formula; symmetry; system; theory; remark; isotropic ²⁹Si hyperfine coupling a [MHz]; axial ²⁹Si hyperfine coupling b (A∥ = a + 2b) [MHz]
4H-SiC; P63mc; P on Si's site next to interstitial F, 4H polytype, charge +1, spin 1/2, on the quasi-cubic site of Si, about C1 symmetry, nucleus: Si with 4 C at 1.86 to 1.90 Å, 1.9 Å from the atom with the most spin; hybrid DFT (HSE06); "this charge is never the stable one; the isotropic part lacks core polarization"; 13.5; 0.72
zinc-blende Si₀.₅Ge₀.₅; No. 216; Cr dopant on a Si site, an ordered alloy, charge -1, spin 3/2, about C3v symmetry, nucleus: Si with 4 Ge at 2.40 Å, 7.85 Å from the atom with the most spin, mean of 6 alike; PBEsol on HSE06 geometries; "may be spin-contaminated; the isotropic part lacks core polarization"; 0.75; 0.29
diamond cubic silicon; -; Ga substitutional paired with Ni in an interstitial position, charge 0, spin 1/2, about Cs symmetry, nucleus: Si with 4 Si at 2.34 to 2.46 Å and 1 Ni at 2.36 Å, 2.36 Å from the atom with the most spin, mean of 2 alike; r2SCAN on HSE06 geometries; the isotropic part lacks core polarization; 11.7; 1.10
wurtzite ZnO; P63mc; Cu on Zn's site next to Si on Zn's site, charge +2, spin 1/2, about C1 symmetry, nucleus: Si with 4 O at 1.64 to 1.67 Å, part of the defect, 3.54 Å from the atom with the most spin; hybrid DFT (HSE06); the isotropic part lacks core polarization; 0.12; -0.30
β-silicon nitride; No. 176; C dopant on a Si site paired with a Hf dopant on a Si site, charge -1, spin 1/2, about Cs symmetry, nucleus: Si with 4 N at 1.73 to 1.74 Å, 2.65 Å from the atom with the most spin, mean of 2 alike; DD-PBE0 on HSE06 geometries; the isotropic part lacks core polarization; -28.8; -1.91
alpha-quartz silica; No. 154; Hf dopant on a Si site paired with Na in an interstitial position, charge 0, spin 1/2, about C1 symmetry, nucleus: Si with 4 O at 1.58 to 1.64 Å, 3.52 Å from the atom with the most spin; r2SCAN on HSE06 geometries; "this charge is never the stable one; the isotropic part lacks core polarization"; -9.84; -0.79
hafnium silicate; No. 141; F dopant on an O site paired with a Ti dopant on a Hf site, charge -1, spin 1, about Cs symmetry, nucleus: Si with 4 O at 1.61 to 1.64 Å, 3.61 Å from the atom with the most spin; r2SCAN on HSE06 geometries; the isotropic part lacks core polarization; -3.26; -0.29
hexagonal lanthana; No. 164; N dopant on an O site paired with a Si dopant on a La site, charge -1, spin 1/2, on the O site with 4 La at a mean 2.39 Å, about C1 symmetry, nucleus: Si with 3 O at 1.67 to 1.71 Å, 1 N at 1.70 Å and 1 La at 3.16 Å, part of the defect, 3.92 Å from the atom with the most spin; hybrid DFT (HSE06); "this charge is never the stable one; the cell is far too small for this state; the isotropic part lacks core polarization"; -15.4; -0.43
Si2N2O; Cmc21; Al on Si's site next to Al on Si's site, charge 0, spin 1, about C1 symmetry, nucleus: Si with 1 O at 1.61 Å and 3 N at 1.71 to 1.73 Å, 1.73 Å from the atom with the most spin; DD-PBE0 on HSE06 geometries; the isotropic part lacks core polarization; 15.0; -0.29
c-boron nitride; -; Si dopant on a B site paired with a vacancy on the B sublattice, charge -1, spin 1/2, about Cs symmetry, nucleus: Si with 4 N at 1.62 to 1.74 Å, part of the defect, 3.97 Å from the atom with the most spin; PBEsol on HSE06 geometries; the isotropic part lacks core polarization; -2.01; -0.63